r²SCAN gives ThPb2O4 (space group I4/mmm) an electron DOS mass of 0.35 m_e, a DOS effective mass md* for holes of 2.79 m_e, a r2SCAN-calculated average mh* of 1.07 m_e, a smallest vertical gap to the next band up among states near the conduction band edge of 2.58 eV, an effective electron mass mn* in the direction of lowest mass of 0.31 m_e and a heaviest principal electron mass of 0.44 m_e.

r²SCAN gives AlCuLiBS4 (space group Pc) an electron DOS mass of 1.48 m_e, a DOS effective mass md* for holes of 5.25 m_e, a smallest vertical gap to the next band up among states near the conduction band edge of 0.46 eV, an effective electron mass mn* in the direction of lowest mass of 0.62 m_e, a heaviest principal electron mass of 4.46 m_e and an energy separation between the CBM and the opposite-spin conduction band edge of 0.00 eV.

r2SCAN+rVV10 gives Ga3Al2O10As (space group R-3) an electron DOS mass of 0.40 m_e, a DOS effective mass md* for holes of 7.35 m_e, a smallest vertical gap to the next band up among states near the conduction band edge of 0.83 eV, an effective electron mass mn* in the direction of lowest mass of 0.36 m_e, a heaviest principal electron mass of 0.56 m_e and an energy separation between the CBM and the opposite-spin conduction band edge of 0.00 eV.

r2SCAN, without spin-orbit coupling, at 300 K gives CdZnSeS (space group P222) an electron DOS mass of 0.14 m_e and a DOS effective mass md* for holes of 0.84 m_e.

r2SCAN+rVV10, without spin-orbit coupling, at 300 K gives PbBaS2 (space group P21/c) an electron DOS mass of 0.56 m_e and a DOS effective mass md* for holes of 0.75 m_e.

r2SCAN+rVV10 predicts that AlGeAsO6 (space group Pc) has an electron DOS mass of 0.32 m_e, a DOS effective mass md* for holes of 4.42 m_e, a smallest vertical gap to the next band up among states near the conduction band edge of 1.39 eV, an effective electron mass mn* in the direction of lowest mass of 0.32 m_e, a heaviest principal electron mass of 0.33 m_e and an energy separation between the CBM and the opposite-spin conduction band edge of 0.00 eV.

r2SCAN, without spin-orbit coupling, at 300 K gives Be2GaPN4 (space group Pnma) an electron DOS mass of 0.44 m_e and a DOS effective mass md* for holes of 3.06 m_e.

r2SCAN+rVV10 gives AlLaTeO6 (space group P-31c) an electron DOS mass of 0.71 m_e, a DOS effective mass md* for holes of 12.39 m_e, a smallest vertical gap to the next band up among states near the conduction band edge of 0.21 eV, an effective electron mass mn* in the direction of lowest mass of 0.62 m_e, a heaviest principal electron mass of 1.12 m_e and an energy separation between the CBM and the opposite-spin conduction band edge of 0.00 eV.

r2SCAN+rVV10 gives Li6MgTe4 (space group Cmcm) an electron DOS mass of 0.59 m_e, a DOS effective mass md* for holes of 2.17 m_e, a smallest vertical gap to the next band up among states near the conduction band edge of 0.10 eV, an effective electron mass mn* in the direction of lowest mass of 0.34 m_e, a heaviest principal electron mass of 0.40 m_e and an energy separation between the CBM and the opposite-spin conduction band edge of 0.00 eV.

r²SCAN gives Pb3O4H2 (space group R3c) an electron DOS mass of 0.45 m_e, a DOS effective mass md* for holes of 11.26 m_e, a r2SCAN-calculated average mh* of 5.23 m_e, a smallest vertical gap to the next band up among states near the conduction band edge of 0.84 eV, an effective electron mass mn* in the direction of lowest mass of 0.42 m_e and a heaviest principal electron mass of 0.48 m_e.

r2SCAN+rVV10 gives Mg9Zn2O11HF (space group P2/m) an electron DOS mass of 0.58 m_e, a DOS effective mass md* for holes of 4.73 m_e, a smallest vertical gap to the next band up among states near the conduction band edge of 0.20 eV, an effective electron mass mn* in the direction of lowest mass of 0.39 m_e, a heaviest principal electron mass of 9.52 m_e and an energy separation between the CBM and the opposite-spin conduction band edge of 0.00 eV.

r2SCAN+rVV10 gives InAsO4 (space group P2/c) an electron DOS mass of 0.23 m_e, a DOS effective mass md* for holes of 8.30 m_e, a smallest vertical gap to the next band up among states near the conduction band edge of 3.29 eV, an effective electron mass mn* in the direction of lowest mass of 0.21 m_e, a heaviest principal electron mass of 0.26 m_e and an energy separation between the CBM and the opposite-spin conduction band edge of 0.00 eV.